- Ru-Ti compound RuTi (space group Pm-3m), vacancy-mediated migration of gold, replacing titanium, with a titanium-site vacancy as its partner: PBEsol on r2SCAN geometries (remark: the same calculation in r2SCAN missed its lab check; may not be converged with the cell's size; an upper bound) activation energy of diffusion at a fixed vacancy concentration 3.07 eV
- Mo3Al (space group Pm-3n), Si migration by the vacancy mechanism, starting from Si on Mo's site and a vacancy of Mo, whose lowest pair has Si moved to Al's site: r2SCAN meta-GGA (remark: this method missed its lab check; an upper bound) activation energy of diffusion at a fixed vacancy concentration 1.58 eV
- PtAl2 (platinum dialuminide) (space group Fm-3m), vacancy-mediated migration of manganese, replacing aluminum, with an aluminum-site vacancy as its partner: RPBE on r2SCAN geometries (remark: the same calculation in r2SCAN missed its lab check) activation energy of diffusion at a fixed vacancy concentration 0.88 eV
- MoP (molybdenum phosphide) (space group P-6m2), vacancy-mediated migration of manganese, replacing molybdenum, with a molybdenum-site vacancy as its partner: RPBE on r2SCAN geometries (remark: the same calculation in r2SCAN missed its lab check) activation energy of diffusion at a fixed vacancy concentration 3.57 eV
- NbAl3 (niobium trialuminide) (space group I4/mmm), vacancy-mediated migration of tin, replacing aluminum, with an aluminum-site vacancy as its partner: optB86b-vdW on r2SCAN geometries (remark: the same calculation in r2SCAN missed its lab check) activation energy of diffusion at a fixed vacancy concentration 0.52 eV
- ZrN (space group Fm-3m), Sb migration by the vacancy mechanism, on N's site, paired with a vacancy of N: r2SCAN meta-GGA (remark: this method missed its lab check) activation energy of diffusion at a fixed vacancy concentration 2.91 eV
- tantalum aluminum carbide Ta2AlC (space group P63/mmc), vacancy-mediated migration of lanthanum, replacing aluminum, with an aluminum-site vacancy as its partner: RPBE on r2SCAN geometries (remark: the same calculation in r2SCAN missed its lab check; an upper bound) activation energy of diffusion at a fixed vacancy concentration 0.22 eV
- V2N (space group P-31m), Ga migration by the vacancy mechanism, on V's site, paired with a vacancy of V: optB86b-vdW on r2SCAN geometries (remark: the same calculation in r2SCAN missed its lab check) activation energy of diffusion at a fixed vacancy concentration 2.36 eV
- NbC (niobium carbide) (space group Fm-3m), vacancy-mediated migration of hafnium, replacing niobium, with a niobium-site vacancy as its partner: r2SCAN meta-GGA (remark: this method missed its lab check) activation energy of diffusion at a fixed vacancy concentration 5.21 eV
- Ni3Si (trinickel silicide) (space group Pm-3m), vacancy-mediated migration of rhodium, replacing nickel, with a nickel-site vacancy as its partner: optB86b-vdW on r2SCAN geometries (remark: the same calculation in r2SCAN missed its lab check; an upper bound) activation energy of diffusion at a fixed vacancy concentration 1.01 eV
- TaN (tantalum nitride) (space group P-62m), vacancy-mediated migration of rhenium, replacing tantalum, with a tantalum-site vacancy as its partner: PBEsol on r2SCAN geometries (remark: the same calculation in r2SCAN missed its lab check; may not be converged with the cell's size) activation energy of diffusion at a fixed vacancy concentration 3.27 eV
- TaC (space group Fm-3m), Pd migration by the vacancy mechanism, on C's site, paired with a vacancy of C: r2SCAN meta-GGA (remark: this method missed its lab check) activation energy of diffusion at a fixed vacancy concentration 3.21 eV
- MoN (molybdenum mononitride) (space group Pnma), vacancy-mediated migration of cadmium, Mo-site substitution plus Mo vacancy, b < c < a cell convention: optB86b-vdW on r2SCAN geometries (remark: the same calculation in r2SCAN missed its lab check; the perfect host can distort, which makes this less sure; a structure wasn't relaxed in its final electronic state) activation energy of diffusion at a fixed vacancy concentration 2.61 eV
- TaB2 (space group P6/mmm), Pd migration by the vacancy mechanism, on Ta's site, paired with a vacancy of Ta: r2SCAN meta-GGA (remark: this method missed its lab check; the ideal crystal is unstable in this method) activation energy of diffusion at a fixed vacancy concentration 4.99 eV
- titanium tantalum nitride TiTaN2 (space group I41/amd), vacancy-mediated migration of indium, ordered alloy, substitutional on the N site, paired with a N vacancy: r2SCAN meta-GGA (remark: this method missed its lab check) activation energy of diffusion at a fixed vacancy concentration 1.74 eV
- WSi2 (tungsten disilicide) (space group I4/mmm), vacancy-mediated migration of hafnium, replacing tungsten, with a tungsten-site vacancy as its partner: r2SCAN meta-GGA (remark: this method missed its lab check; may not be converged with the cell's size; an upper bound) activation energy of diffusion at a fixed vacancy concentration 6.90 eV
- NbSi2 (niobium disilicide) (space group P6222), vacancy-mediated migration of gold, replacing silicon, with a silicon-site vacancy as its partner: optB86b-vdW on r2SCAN geometries (remark: the same calculation in r2SCAN missed its lab check) activation energy of diffusion at a fixed vacancy concentration 0.62 eV
- NiAl (nickel monoaluminide) (space group Pm-3m), vacancy-mediated migration of potassium, replacing aluminum, with an aluminum-site vacancy as its partner: r2SCAN meta-GGA (remark: this method missed its lab check) activation energy of diffusion at a fixed vacancy concentration 1.60 eV
- TiSi (space group Pnma), Cd migration by the vacancy mechanism, on Si's site, paired with a vacancy of Si, axes b < c < a: RPBE on r2SCAN geometries (remark: the same calculation in r2SCAN missed its lab check; an upper bound) activation energy of diffusion at a fixed vacancy concentration 2.78 eV
- Sc-Al compound ScAl (space group Pm-3m), vacancy-mediated migration of germanium, initial configuration Ge on Sc site plus V(Sc), ground-state pair has Ge shifted to the Al site: PBEsol on r2SCAN geometries (remark: the same calculation in r2SCAN missed its lab check; an upper bound) activation energy of diffusion at a fixed vacancy concentration 0.74 eV
- Ni-Al compound Ni2Al3 (space group P-3m1), vacancy-mediated migration of palladium, replacing aluminum, with an aluminum-site vacancy as its partner: r2SCAN meta-GGA (remark: this method missed its lab check) activation energy of diffusion at a fixed vacancy concentration 0.87 eV
- HfB2 (hafnium diboride) (space group P6/mmm), vacancy-mediated migration of sodium, replacing hafnium, with a hafnium-site vacancy as its partner: PBEsol on r2SCAN geometries (remark: the same calculation in r2SCAN missed its lab check; may not be converged with the cell's size) activation energy of diffusion at a fixed vacancy concentration 6.11 eV
- Ta2N (space group P-31m), Na migration by the vacancy mechanism, on Ta's site, paired with a vacancy of Ta: optB86b-vdW on r2SCAN geometries (remark: the same calculation in r2SCAN missed its lab check) activation energy of diffusion at a fixed vacancy concentration 3.68 eV
- TiC (space group Fm-3m), Os migration by the vacancy mechanism, on C's site, paired with a vacancy of C: PBEsol on r2SCAN geometries (remark: the same calculation in r2SCAN missed its lab check; an upper bound) activation energy of diffusion at a fixed vacancy concentration 0.99 eV